| Formula | Symmetry | System | Theory | Remark | Surface energy per unit area [J/m^2] |
|---|---|---|---|---|---|
| Li₂TlMnBr₆ (lithium thallium manganese bromide) | P1̄, triclinic | (100) surface, 10.4 Å thick film | PBEsol | - | 0.14 |
| Nb-Ni-Al compound NbNi₂Al | P4/mmm, tetragonal | (110) surface, 9.8 Å thick film | HISS | doubtful: it includes the strain energy of another functional's geometry | 2.22 |
| ZnCd₂S₂Te(112̄0) slab | P3m1, trigonal | 10.4 Å thick film | vdW-DF2 | doubtful: it includes the strain energy of another functional's geometry | 0.16 |
| Mg-Pd-Ga compound MgPdGa | P6̄2m, hexagonal | (101̄0) surface, 21.3 Å thick film | r2SCAN | - | 1.12 |
| BaRuP (barium ruthenium phosphide) | P4/nmm, tetragonal | (100) surface, 4.0 Å thick film | vdW-DF2 | - | 0.79 |
| Ta-Nb-W-Mo compound TaNb₂W₂Mo | Cmmm, orthorhombic | (010) surface, 11.4 Å thick film | PET-OMat-S (machine-learned potential) | - | 2.55 |
| Pd₇GaAs₂ (palladium gallium arsenide) | I4/mmm, tetragonal | (100) surface, 7.9 Å thick film | r2SCAN | - | 1.08 |
| Ga₄NP₂As(112̄0) slab | P3m1, trigonal | 7.4 Å thick film | LDA | doubtful: it includes the strain energy of another functional's geometry | 0.52 |
| Ni₂Se₃ (nickel selenide) | R3̄c, rhombohedral | (0001) surface, 7.8 Å thick film | PET-OMat-S (machine-learned potential) | - | 0.13 |
| V8Au | I4/mmm | (100) surface, 17.7 Å film | r2SCAN | doubtful: a missing or small moment may come from starting with too little spin, or none | 3.00 |
| PdPt3Ge2 | Pmc21 | (110) surface, 9.9 Å film | MACE-MPA-0 (machine-learned potential) | - | 1.20 |
| BaIn₂Te₄ (barium indium telluride) | P4/nbm, tetragonal | (101) surface, 13.6 Å thick film | HSE06 | - | 0.39 |
| Ti2Ga5 | P4/mbm | (100) surface, 4.5 Å film | r2SCAN | - | 1.67 |
| WAs₂ (tungsten arsenide) | C2/m, monoclinic | (010) surface, 9.9 Å thick film | LDA | doubtful: it includes the strain energy of another functional's geometry | 1.73 |
| Mn5Fe2Ni3 | Cmmm | (110) surface, 6.9 Å film | SevenNet-0 (machine-learned potential) | - | 1.74 |
| Nb3In | P4/mmm | (110) surface, 7.2 Å film | MACE-MPA-0 (machine-learned potential) | - | 1.58 |
| ZnCd₄SeTe₄(010) slab | Cm, monoclinic | 6.7 Å thick film | r2SCAN+D4 | doubtful: it includes the strain energy of another functional's geometry | 0.38 |
| BaInSb (barium indium antimonide) | Pnma, orthorhombic | (001) surface, 9.9 Å thick film | HSEsol | doubtful: it includes the strain energy of another functional's geometry | 0.52 |
| SnGe₄Se₂Te₃(112̄0) slab | R3m, rhombohedral | 4.1 Å thick film | r2SCAN+SOC | doubtful: it includes the strain energy of another functional's geometry | 0.18 |
| Ca₂Cu₃Ge (calcium copper germanide) | P6₃/mmc, hexagonal | (101̄0) surface, 13.8 Å thick film | PBEsol | - | 0.92 |
| BaSrTe₂ (barium strontium telluride) | P4/mmm, tetragonal | (110) surface, 13.6 Å thick film | PBEsol | - | 0.29 |
| Na₃HoCl₆ (sodium holmium chloride) | P2₁/c, monoclinic | (010) surface, 7.2 Å thick film | PET-OMat-S+D3(BJ) (machine-learned potential) | - | 0.36 |
| CaIrPtSi2 | P4/nmm | (100) surface, 6.1 Å film | PET-OMAD-S (machine-learned potential) | - | 1.52 |
| Y6SbTe3S2 | C2/m | (010) surface, 12.3 Å film | HISS | doubtful: it includes the strain energy of another functional's geometry | 0.94 |
| Au₃Sb₂ (gold antimonide) | R3̄m, rhombohedral | (112̄0) surface, 4.0 Å thick film | HSE06 | doubtful: it includes the strain energy of another functional's geometry | 0.58 |
| Ca₂Pd₆As₃ (calcium palladium arsenide) | P6̄2m, hexagonal | (101̄0) surface, 12.6 Å thick film | r2SCAN | - | 0.91 |
| Cs-Ga compound Cs₂Ga₃ | I4/mmm, tetragonal | (101) surface, 17.3 Å thick film | PBEsol | - | 0.16 |
| NiCu5 | Amm2 | (010) surface, 6.3 Å film | EAM (force field) | - | 2.30 |
| InGaAl2O6 | C2/c | (001) surface, 10.4 Å film | TM | doubtful: it includes the strain energy of another functional's geometry | 1.21 |
| Co-Cu-Sn compound Co₂CuSn₄ | R3̄m, rhombohedral | (0001) surface, 8.7 Å thick film | r2SCAN | - | 0.87 |
| Ag9Cu | P4/m | (101) surface, 6.8 Å film | PET-OMAD-S (machine-learned potential) | - | 1.30 |
| Mn₂FeAs (manganese iron arsenide) | F4̄3m, cubic | (110) surface, 10.0 Å thick film | PBEsol | doubtful | 1.88 |